Computed values

DFT-LDA gives monoclinic SrBa3N2Br2 (Pm) (remark: doubtful: it includes the strain energy of another functional's geometry) a Sr2NBr–Ba2NBr mixing energy (R-3m endmembers as reference) of 11.85 meV atom⁻¹.